DFT results

HISS run on Si-site C complexed with F in the vicinity of the interface between SiO2 and basal-plane 4H-SiC, 5.8 Å deep in 4H-SiC, interface 1, Si-face (0001) 4H-SiC/SiO2 (remark: one site in one model; the same calculation in HSE06 missed its lab check) finished: transition level above valence band of 4H-SiC (+1/-1) = 2.06 eV